DFT results

Q: What does transition-state theory on ωB97M(2)//PBE0-D3(BJ) give for the gas-phase reaction ScEt3 + NH3 → ScEt2(NH2) + C2H6 (remark: not checked against measurements; the reactants first form a complex; the barrier from the reactants' complex may be much higher)?
A: The base-10 logarithm of the per-molecule reaction rate in s⁻¹ at 200 °C and p(co-reactant) = 100 Pa is 6.8, the base-10 logarithm of the per-molecule reaction rate in s⁻¹ at 300 °C and p(co-reactant) = 100 Pa is 6.0 and the base-10 logarithm of the per-molecule reaction rate in s⁻¹ at 400 °C and p(co-reactant) = 100 Pa is 5.5.

Task: estimate the transition-state theory on CCSD(T)//PBE0-D3(BJ) result for the gas-phase reaction Zr(OMe)4 + H2O → Zr(OH)(OMe)3 + MeOH (remark: not checked against measurements; the saddle lies below the separated products; the reactants first form a complex; the barrier from the reactants' complex may be much higher).
Answer: base-10 logarithm of the per-molecule reaction rate in s⁻¹ at 200 °C and p(co-reactant) = 100 Pa 3.4, base-10 logarithm of the per-molecule reaction rate in s⁻¹ at 300 °C and p(co-reactant) = 100 Pa 3.4 and base-10 logarithm of the per-molecule reaction rate in s⁻¹ at 400 °C and p(co-reactant) = 100 Pa 3.5